Computed values

Formula	System	Theory	Remark	Core-level Si 2p3/2 binding energy (from the vacuum level of the adsorbate-free surface, calibrated to one measured line) [eV]	Core-level Si 2p3/2 binding-energy shift (relative to the substrate's own line) [eV]	Final-state (screening) part of the Si 2p3/2 shift (relative to the substrate's own line) [eV]
H–Si(100)(2×1) with one Si–H bond per dimer atom	surface Si atom (bonded to 3 Si; 2.7 Å below the adsorbate-free surface's top heavy atom; one of 2 alike) beside intact adsorbed CH2, adsorption density 0.85 nm⁻²	r²SCAN ΔSCF on r²SCAN+rVV10 geometries	at best metastable, as a reacted form is lower; a bond of the surface opens; less sure, as electrons probably drifted into a level that the hole pulls down	103.44	-0.41	-0.47